[PBEsol+D3] Ga2TeS [R3m]: hole mass (harmonic mean over directions) = 0.384 m_e
[DFT (PBEsol)] ordered Ga0.8Al0.2As0.2P0.6Sb0.2 [Cm, no. 8]: hole mass (harmonic mean over directions) = 0.288 m_e, energy of mixing from Ga4AlAs4Sb and Ga4AlP4Sb in the Cm structure = 0.378 meV/atom